Computed values

compound & system & functional & remark & Arrhenius desorption activation energy of the intact molecule at 250 °C [eV] & 150 °C rate constant for desorption as the intact molecule, as log10(k/s⁻¹) & 250 °C rate constant for desorption as the intact molecule, as log10(k/s⁻¹) & 350 °C rate constant for desorption as the intact molecule, as log10(k/s⁻¹) \\
\hline
amorphous SiO$_{2}$ surface with an OH density of 4.1 nm⁻² & bis(cyclopentadienyl)dihydridomolybdenum adsorbed on a full inhibitor layer of bis(dimethylamino)dimethylsilane (bound by SiMe2(NMe2)2 + H* → SiC4H12N* + C2H7N; 2.1 per nm²), less one molecule per cell,, 1.45 nm² surface unit cell & transition-state theory on HSE06-D3(BJ)//r²SCAN+rVV10 & not checked against measurements; one patch of a glass that a learned potential made; the reference layer relaxed to a lower form; the slab has a lower form; with estimated vibrations & 0.76 & 7.9 & 9.7 & 10.9 \\